Computed values

## monoclinic In2Mg3Sr2 (space group C2/m, monoclinic)
r2SCAN meta-GGA results
logarithmic derivative of the magnetic moment with respect to volume: 0.00
B: 32.3 GPa

## trigonal Br3FK9O2 (space group P-3m1, trigonal)
r2SCAN+rVV10 results
R at λ = 450 nm: 5 %
R at λ = 550 nm: 2 %
R at λ = 633 nm: 0.0 %
R at λ = 650 nm: 0.0 %

## orthorhombic Mg3Pt2 (space group Immm, orthorhombic)
r2SCAN meta-GGA results
worst-axis resistivity scaling figure of merit ρ0 × λ: 17.5 ×10⁻¹⁶ Ω m²

## tetragonal MnRu2Ti (space group P4/mmm, tetragonal)
r2SCAN meta-GGA results
unscreened free-electron (Drude) plasma energy: 4.75 eV
lowest of the three principal unscreened plasma energies: 4.67 eV
lowest volume plasmon energy Ep: 10.43 eV
solar absorptance at zero transmittance: 41 %
daylight transmittance of a 10 nm film: 11 %
width of the energy range where the principal components of Re ε differ in sign: 0.00 eV